Calculated properties

bare Ru(10-10), surface Ru atom (bonded to 10 Ru; 0.7 Å below the surface's top heavy atom; one of 8 alike) by RPBE ΔSCF on r²SCAN+rVV10 geometries -> binding energy of the Ru 3d5/2 photoemission line (zero at the Fermi level, calibrated using one measured line) 279.84 eV, Ru 3d5/2 core-level shift with respect to the substrate line -0.15 eV